trigonal Mo2 O9 W1 (#164); MACE-MPA-0 (machine-learned potential); bulk modulus 195 GPa
tetragonal In1 Te5 Tl1 (#82); PBE+D3(BJ); bulk modulus 22 GPa
orthorhombic As2 Fe1 K1 Mn1 (#67); PET-OMat-S (machine-learned potential); bulk modulus 26 GPa
cubic Ag1 Cl6 In1 K2 (#225); LDA; bulk modulus 39 GPa